Simulation summary

[r2SCAN+D3(BJ)] Na2HfI6 in R-3, sheet, 2 layers: electron affinity = 4.0 eV